When Pb substituting for Li (8-fold site) in Li9NS3 (Pm-3m) (1 in 36) is calculated with r2SCAN+rVV10 (remark: doubtful: the moment doesn't fit the electron count, so bands are partly filled on this k-mesh), the net spin magnetic moment per cell is 0.866 Bohr magnetons and the largest atomic spin magnetic moment is 0.068 Bohr magnetons. When chlorine on the sulfur site (Cl_S) in tetragonal UOS (P4/nmm) (1 in 8) is calculated with r²SCAN, the net spin magnetic moment per cell is 16.95 Bohr magnetons and the largest atomic spin magnetic moment is 2.127 Bohr magnetons.